Crystal; Space group; Case; Theory; Remark; Result
wurtzite-type ZnO with Mg substituting 50% of the cations in c-axis-oriented columns; -; supercell of Zn₂₄Mg₂₄O₄₈, σij = 0 for all components; HSE06; the same calculation in r2SCAN+rVV10 missed its lab check; "ion-clamped dielectric constant perpendicular to c 3.16; ε∞ parallel to c 3.22"
amorphous In-Ga-Zn-O (In:Ga:Zn = 5:1:6); -; Zn atom (bonded to 4 O at 1.94 to 2.00 Å), sample 1, generated by quenching, no defect introduced; LAK on r2SCAN geometries; "such values missed their lab check; a learned potential made the glass; the sign means little, as η is near 1"; ⁶⁷Zn C_Q -17.7 MHz
asymmetric CSL boundary of fcc Cu with an F interstitial, Σ75, 52.2°, (3 4̄ 0)/(2 1̄1 10); -; rank 21 among 62 sites, lowest MLIP energy first, solute density 1.04 nm⁻²; r2SCAN; "the solute changed the boundary's structure; may depend on the cell's size"; "nearest-neighbor F-Cu distance (shortest) 2.06 Å; Bader charge of the F solute -0.78 e; Voronoi polyhedron volume of the F impurity 11.0 Å^3"
monoclinic HfO2(010) between Mo(110) electrodes; -; "Mo atom (bonded to 10 Mo at 2.59 to 3.26 Å and 2 Hf at 2.96 to 3.55 Å; in the electrode's outer plane) in a stack"; r2SCAN; one small model of the interface; Bader atomic charge QB(Mo) in the electronic ground state -0.34 e
β-Si₃N₄(0001) with 6.0 NH₂/nm² and 6.0 NH/nm²; -; "band of the C-C stretch of CH bonded to two C and Hf (mixed with the bend of CH bonded to two C and Hf; the highest in wavenumber of 3 such; one mode per cell) at the reacting site after the step N-H* + Hf(MeCp)2Me(OMe) → N-Hf(MeCp)2(OMe)* + CH4, simulation cell of 1.5 nm²"; r2SCAN+rVV10; the product may have lower forms; "mean bond length ⟨r⟩ of the stretching bonds 1.414 Å; Cartesian interatomic force constant along the bond 28.9 eV/Å²; fraction of the band's vibrational character from the assigned motion 38 %"
amorphous Ga-Zn-O with Ga:Zn = 2:1; -; O atom (bonded to 2 Ga and 1 Zn at 1.85 to 1.96 Å), sample 2, generated by quenching, no defect introduced; HSE06 on r2SCAN geometries; "such values missed their lab check; a learned potential made the glass"; ¹⁷O QCC (C_Q) 5.90 MHz
adlayer of hfac on Ir(111); -; 1.61 nm² cell, hfac: hexafluoroacetylacetonate; rev-vdW-DF2; lies above a mixture of thinner and denser layers in rev-vdW-DF2; "surface work function at 1.2 adsorbates/nm² 6.06 eV; average Bader charge per adsorbate at a coverage of 1.2 nm⁻² -0.82 e"
hydroxylated α-Al2O3(0001), with 15.3 bridging OH per nm²; -; "surface O atom (bonded to 2 H and 2 Al; donating 2 H bonds to O; level with the adsorbate-free surface's top heavy atom) beside intact adsorbed CF3COOH, coverage 0.73 per nm²"; r2SCAN on r2SCAN+rVV10 geometries; partly dissociated, with a bond stretched by over 18%; "Bader effective charge of oxygen in the ground state -1.47 e; Bader charge on core-ionised O, counting the hole's positive charge -0.92 e"
Hf₆PtAl₂; No. 189; r²SCAN geometry; HSE06 + Boltzmann transport with a constant mean free path; "the same calculation in r2SCAN missed its lab check; so anisotropic that a polycrystal's value can lie far from the mean"; "initial slope dρ_H/dB of the ordinary Hall resistivity for B ∥ a at 295 K (negative if electron-like) -4.07 ×10⁻¹⁰ m³/C; RH (ordinary, B → 0, B ∥ c, T = 295 K, negative if electron-like) 20.0 ×10⁻¹⁰ m³/C; ordinary RH at 295 K (low-field limit, directional average, negative if electron-like) 3.96 ×10⁻¹⁰ m³/C"
gas-phase dissociation 2-C5F8⁺ → CF3CCCF2⁺ + CF3; -; parent molecule: octafluoro-2-pentyne; ωB97M-V//ωB97X-D3(BJ); not checked against measurements; energy of dissociation at 0 K 0.52 eV
β-Ga₂O₃; -; substitutional Te impurity at the O site, ground-state structure at each charge state q; r2SCAN; not checked against measurements; "defect relaxation volume in charge state +2 at EF = E_VBM 18.3 Å^3; charge-state +2 relaxation volume, Fermi level pinned to the conduction band edge 32.7 Å^3; biaxial strain coefficient of the formation energy ((001) plane, tensile strain positive) in charge state +2, Fermi energy at the valence-band maximum -175 meV/%; strain coefficient of the formation energy for uniaxial stress along [100], tension positive, charge state q = +2, EF = VBM -15 meV/%"
InGaZnO₄; No. 10; substitutional N impurity at the O site, ordered-cation cell, O site, neighbours 2 Ga + 2 Zn, d_avg = 1.99 Å, M = 1 μB (q = +2), M = 2 μB (q = +1), metastable at q = +1; HSE06; "one charge is never the lowest (negative U); one charge would lose its carrier to a band; such energies were too low in their lab check"; "vertical excitation energy from the defect level to the CBM, initial charge state +1 0.92 eV; vertical emission energy for radiative capture of a hole by the defect in charge state +1 2.10 eV"